First-principles data

Compound & Symmetry & Theory & Result \\
\hline
rhombohedral Ru3Sn2S2 & R-3m, no. 166 & r2SCAN meta-GGA & average Bader volume of Ru 16.2 Å3; average Bader volume of Sn 18.5 Å3; average Bader volume of S 18.8 Å3 \\
trigonal La2RhZn6 & P-3m1, no. 164 & r2SCAN meta-GGA & average Bader volume of La 22.4 Å3; average Bader volume of Rh 22.9 Å3; average Bader volume of Zn 17.5 Å3 \\
orthorhombic LaScTe3 & Pnma, no. 62 & r²SCAN+rVV10 & average Bader volume of La 23.3 Å3; average Bader volume of Sc 11.7 Å3; average Bader volume of Te 40.9 Å3 \\
tetragonal Ho2FeGa8 & P4/mmm, no. 123 & r2SCAN meta-GGA & average Bader volume of Ho 15.7 Å3; average Bader volume of Fe 13.6 Å3; average Bader volume of Ga 18.7 Å3 \\
orthorhombic Pr5Si3N9 & Cmce, no. 64 & r2SCAN meta-GGA & average Bader volume of Pr 17.8 Å3; average Bader volume of Si 3.2 Å3; average Bader volume of N 15.7 Å3 \\
YMg5Rh & Cmcm & r2SCAN meta-GGA & average Bader volume of Y 18.4 Å3; average Bader volume of Mg 16.9 Å3; average Bader volume of Rh 49.5 Å3 \\
tetragonal SrPr2Sc2O7 & I4/mmm, no. 139 & r2SCAN meta-GGA & average Bader volume of Sr 17.8 Å3; average Bader volume of Pr 17.7 Å3; average Bader volume of Sc 7.8 Å3; average Bader volume of O 14.3 Å3 \\
cubic Zr4Ni2N & Fd-3m, no. 227 & r2SCAN meta-GGA & average Bader volume of Zr 14.9 Å3; average Bader volume of Ni 20.8 Å3; average Bader volume of N 11.9 Å3 \\
monoclinic ZnGa8Al2 & C2/m, no. 12 & r2SCAN meta-GGA & average Bader volume of Zn 15.5 Å3; average Bader volume of Ga 19.1 Å3; average Bader volume of Al 13.2 Å3 \\
tetragonal MnAu6Sn & P4/mmm, no. 123 & r2SCAN meta-GGA & average Bader volume of Mn 11.1 Å3; average Bader volume of Au 19.3 Å3; average Bader volume of Sn 17.7 Å3 \\
tetragonal Sc4Pd15Sn & P4/mmm, no. 123 & r2SCAN meta-GGA & average Bader volume of Sc 9.9 Å3; average Bader volume of Pd 17.3 Å3; average Bader volume of Sn 15.4 Å3 \\
monoclinic Rb3Ce2NdS6 & C2/m, no. 12 & r²SCAN+rVV10 & average Bader volume of Rb 28.1 Å3; average Bader volume of Ce 20.7 Å3; average Bader volume of Nd 19.5 Å3; average Bader volume of S 34.6 Å3 \\
C17H14N2O & P-1 & r²SCAN+rVV10 & average Bader volume of C 10.3 Å3; average Bader volume of H 6.5 Å3; average Bader volume of O 15.2 Å3; average Bader volume of N 17.0 Å3 \\
monoclinic Li2AgBiBr6 & C2, no. 5 & r²SCAN+rVV10 & average Bader volume of Li 3.9 Å3; average Bader volume of Ag 19.6 Å3; average Bader volume of Bi 21.6 Å3; average Bader volume of Br 36.6 Å3 \\
orthorhombic Ca2FeB10 & Pbam, no. 55 & r2SCAN meta-GGA & average Bader volume of Ca 12.3 Å3; average Bader volume of Fe 11.1 Å3; average Bader volume of B 9.6 Å3 \\
cubic CaPt3O4 & Pm-3n, no. 223 & r2SCAN meta-GGA & average Bader volume of Ca 11.0 Å3; average Bader volume of Pt 16.0 Å3; average Bader volume of O 9.7 Å3 \\